Simulation summary

## gas-phase reaction TeH(SiH3) → Te + SiH4
ωB97M-V//PBE0-D3(BJ) results
remark: not checked against measurements; spin-orbit coupling is treated only roughly
heat of reaction at 298 K (ΔH, negative if exothermic): 146.7 kJ/mol
ΔG (298 K, 1 bar): 120 kJ/mol
ΔG (500 K, 1 bar): 102 kJ/mol
ΔG (700 K, 1 bar): 84 kJ/mol

## the gas-phase reaction C6H5NH2 + cyclo[NHSiH2NHSiH2] → C6H5NHSiH2NHSiH2NH2, second reactant: a molecular model of a silazane ring of two Si; surface modeled: silicon nitride
PBE0-D3(BJ)//ωB97X-D3(BJ) results
remark: not checked against measurements; a structure keeps a stray imaginary mode
heat of reaction ΔH at 298 K: -101.9 kJ/mol

## gas-phase reaction Si(CH3)3(N(C(CH3)(NCH(CH3)2))(CH(CH3)2)) → CH3CH(CH3)NC(CH3)NC(CH3)CH3 + SiH(CH3)3
r2SCAN-D4//PBE0-D3(BJ) results
remark: not checked against measurements
ΔH_rxn at 298 K: 119.1 kJ/mol

## gas-phase reaction GaH2(NEt2) → GaH2(NHEt) + C2H4
CCSD(T)//PBE0-D3(BJ) results
remark: not checked against measurements
heat of reaction at 298 K (ΔH, negative if exothermic): 71.4 kJ/mol

## gas-phase reaction Mo(OMe)6 + H2O → Mo(OH)(OMe)5 + MeOH
ωB97M-V//PBE0-D3(BJ) results
remark: not checked against measurements
heat of reaction at 298 K (ΔH, negative if exothermic): 15.0 kJ/mol
ΔG (298 K, 1 bar): 10 kJ/mol
ΔG (500 K, 1 bar): 5 kJ/mol
ΔG (700 K, 1 bar): 0.0 kJ/mol

## gas-phase reaction AlEt3 + NH3 → AlEt2(NH2) + C2H6
CCSD(T)//PBE0-D3(BJ) results
remark: not checked against measurements
heat of reaction at 298 K (ΔH, negative if exothermic): -112.4 kJ/mol

## gas-phase reaction of Pt(CH2CHCH2)2 with NH3 giving the oxidative-addition product PtH(CH2CHCH2)2(NH2)
PBE0-D3(BJ)//ωB97X-D3(BJ) results
remark: the same calculation in ωB97M-V missed its lab check on transition metals' reaction enthalpies
heat of reaction ΔH at 298 K: 124.8 kJ/mol

## gas-phase reaction of RhCl(CO)2 with Si2H6 giving the oxidative-addition product Rh(SiH3)2Cl(CO)2
ωB97M-V//ωB97X-D3(BJ) results
remark: this method missed its lab check on transition metals' reaction enthalpies
heat of reaction ΔH at 298 K: -130.9 kJ/mol
ΔG of reaction at 100 °C and 1 bar: -65.5 kJ/mol
ΔG of reaction at 200 °C and 1 bar: -47.3 kJ/mol
ΔG of reaction at 300 °C and 1 bar: -29.2 kJ/mol
ΔG of reaction at 400 °C and 1 bar: -11.2 kJ/mol

## gas-phase reaction Mn(Me-amd)2 + H2O → Mn(OH)(Me-amd) + HMe-amd, Me-amd: N,N'-dimethylacetamidinato
ωB97M-V//PBE0-D3(BJ) results
remark: not checked against measurements
heat of reaction at 298 K (ΔH, negative if exothermic): 41.8 kJ/mol
ΔG (298 K, 1 bar): 31 kJ/mol
ΔG (500 K, 1 bar): 21 kJ/mol
ΔG (700 K, 1 bar): 11 kJ/mol

## gas-phase formation of Mo(C2H5)F5 and Zn(C2H5)F from MoF6 and Zn(C2H5)2 via ligand exchange
ωB97M-V//ωB97X-D3(BJ) results
remark: not checked against measurements
heat of reaction ΔH at 298 K: -17.0 kJ/mol
ΔG of reaction at 100 °C and 1 bar: -21.9 kJ/mol
ΔG of reaction at 200 °C and 1 bar: -23.6 kJ/mol
ΔG of reaction at 300 °C and 1 bar: -25.3 kJ/mol
ΔG of reaction at 400 °C and 1 bar: -27.1 kJ/mol

## gas-phase reaction Hf(NiPr2)(OMe)3 → Hf(NHiPr)(OMe)3 + propene
r2SCAN-D4//PBE0-D3(BJ) results
remark: not checked against measurements
heat of reaction at 298 K (ΔH, negative if exothermic): 69.0 kJ/mol

## gas-phase reaction Hf(N(CH3)2)3Cp → HfH(N(CH3)2)2Cp + CH3NCH2
optB88-vdW//PBE0-D3(BJ) results
remark: not checked against measurements
ΔH_rxn at 298 K: 175.7 kJ/mol

## gas-phase reaction Zn(OtBu)2 + NH3 → Zn(NH2)(OtBu) + tBuOH
ωB97M-V//PBE0-D3(BJ) results
remark: not checked against measurements
heat of reaction at 298 K (ΔH, negative if exothermic): 17.6 kJ/mol
ΔG (298 K, 1 bar): 8 kJ/mol
ΔG (500 K, 1 bar): -1 kJ/mol
ΔG (700 K, 1 bar): -11 kJ/mol

## gas-phase formation of CoH(CO)3 and CH2CHCH2SiH2SiH3 from Co(CH2CHCH2)(CO)3 and Si2H6 via ligand exchange
ωB97M-V//ωB97X-D3(BJ) results
remark: not checked against measurements
heat of reaction ΔH at 298 K: 64.8 kJ/mol
ΔG of reaction at 100 °C and 1 bar: 48.6 kJ/mol
ΔG of reaction at 200 °C and 1 bar: 44.5 kJ/mol
ΔG of reaction at 300 °C and 1 bar: 40.5 kJ/mol
ΔG of reaction at 400 °C and 1 bar: 36.4 kJ/mol

## gas-phase reaction Al(CH3CH(CH2)CH3)2(N(CH3)2) → Al(CH3CH(CH2)CH3)(CH3CHCH2)(N(CH3)2) + CH3
optB88-vdW//PBE0-D3(BJ) results
remark: not checked against measurements
ΔH_rxn at 298 K: 310.1 kJ/mol

## gas-phase reaction Al(CH3CH(CH2)CH3)2(MeCp) → Al(CH3CH(CH2)CH3)(MeCp) + CH3CH(CH2)CH3
rev-vdW-DF2//PBE0-D3(BJ) results
remark: not checked against measurements
ΔH_rxn at 298 K: 285.8 kJ/mol

## gas-phase reaction SiMe3(NC4H8) + NH3 → SiMe2(NH2)(NC4H8) + CH4, NC4H8: pyrrolidino
ωB97M-V//PBE0-D3(BJ) results
heat of reaction at 298 K (ΔH, negative if exothermic): -64.3 kJ/mol
ΔG (298 K, 1 bar): -63 kJ/mol
ΔG (500 K, 1 bar): -62 kJ/mol
ΔG (700 K, 1 bar): -61 kJ/mol

## gas-phase reaction Ir(iPr-amd)(CO)2 + H2 → IrH(CO)2 + HiPr-amd, iPr-amd: N,N'-diisopropylacetamidinato
ωB97M(2)//PBE0-D3(BJ) results
remark: not checked against measurements
heat of reaction at 298 K (ΔH, negative if exothermic): 204.5 kJ/mol

## gas-phase reaction SiH2(NHtBu)2 + H2O → SiH2(NHtBu)(OH) + tBuNH2
ωB97M-V//PBE0-D3(BJ) results
remark: not checked against measurements
heat of reaction at 298 K (ΔH, negative if exothermic): -39.9 kJ/mol
ΔG (298 K, 1 bar): -50 kJ/mol
ΔG (500 K, 1 bar): -58 kJ/mol
ΔG (700 K, 1 bar): -67 kJ/mol

## the gas-phase protolysis Rh(CH2CHCH2)3 + (CH3)2NNH2 → Rh(CH3N(CH3)NH)(CH2CHCH2)2 + CH3CHCH2
r2SCAN-D4//ωB97X-D3(BJ) results
remark: the same calculation in ωB97M-V missed its lab check on transition metals' reaction enthalpies
heat of reaction ΔH at 298 K: 6.0 kJ/mol

## gas-phase reaction In(OtBu) → In(OH) + Me2C=CH2
ωB97M-V//PBE0-D3(BJ) results
remark: not checked against measurements
heat of reaction at 298 K (ΔH, negative if exothermic): 58.2 kJ/mol
ΔG (298 K, 1 bar): 9 kJ/mol
ΔG (500 K, 1 bar): -26 kJ/mol
ΔG (700 K, 1 bar): -61 kJ/mol

## gas-phase reaction PH2(NHtBu) → PH2(NH2) + Me2C=CH2
ωB97M-V//PBE0-D3(BJ) results
remark: not checked against measurements
heat of reaction at 298 K (ΔH, negative if exothermic): 70.7 kJ/mol
ΔG (298 K, 1 bar): 17 kJ/mol
ΔG (500 K, 1 bar): -19 kJ/mol
ΔG (700 K, 1 bar): -55 kJ/mol

## gas-phase reaction NiF2 + H2 → NiHF + HF
ωB97M(2)//PBE0-D3(BJ) results
remark: not checked against measurements
heat of reaction at 298 K (ΔH, negative if exothermic): 92.1 kJ/mol

## gas-phase reaction SiI3N(CH3)2 → SiIN(CH3)2 + I2
r2SCAN-D4//PBE0-D3(BJ) results
remark: not checked against measurements
ΔH_rxn at 298 K: 273.2 kJ/mol

## gas-phase reaction Sc(Me-amd)Cp2 → Sc(CH3NC(CH2)NCH3)Cp + CpH, Me-amd: N,N'-dimethylacetamidinate
r2SCAN+rVV10//PBE0-D3(BJ) results
remark: not checked against measurements
ΔH_rxn at 298 K: 303.4 kJ/mol

## the gas-phase addition MoO2Cl2 + Si2H6 → MoO(SiH3O)(SiH3)Cl2
r2SCAN-D4//ωB97X-D3(BJ) results
remark: not checked against measurements
heat of reaction ΔH at 298 K: -41.6 kJ/mol

## gas-phase oxidative addition Ru(Me-amd)2(CO) + NH3 → RuH(Me-amd)2(NH2)(CO), Me-amd: N,N'-dimethylacetamidinate
PW6B95-D3(BJ)//ωB97X-D3(BJ) results
remark: the same calculation in ωB97M-V missed its lab check on transition metals' reaction enthalpies; a species has a lower, rearranged form
heat of reaction ΔH at 298 K: 72.0 kJ/mol

## gas-phase addition of CH4 to WO2Cl2 to form W(CH3O)(OH)Cl2
PBE0-D3(BJ)//ωB97X-D3(BJ) results
remark: not checked against measurements; strong spin-orbit coupling is left out
heat of reaction ΔH at 298 K: 190.9 kJ/mol

## the gas-phase reaction Mg(iBu)2 → MgH(iBu) + Me2C=CH2
ωB97M(2)//PBE0-D3(BJ) results
remark: not checked against measurements
heat of reaction at 298 K (ΔH, negative if exothermic): 88.0 kJ/mol

## the gas-phase reaction Zn(OEt)2 + H2S → Zn(OEt)(SH) + EtOH
PBE0-D3(BJ) results
remark: not checked against measurements
heat of reaction at 298 K (ΔH, negative if exothermic): -63.6 kJ/mol
reaction entropy at 298 K and 1 bar: 31 J/(mol K)

## gas-phase reaction Ni(MeCp)2 + H2O → Ni(MeCp)(OH) + MeCpH
ωB97M(2)//PBE0-D3(BJ) results
remark: not checked against measurements
heat of reaction at 298 K (ΔH, negative if exothermic): 124.2 kJ/mol

## gas-phase reaction AlH(CH3)Cl → Al(CH2)Cl + H2
optB88-vdW//PBE0-D3(BJ) results
remark: not checked against measurements
ΔH_rxn at 298 K: 273.9 kJ/mol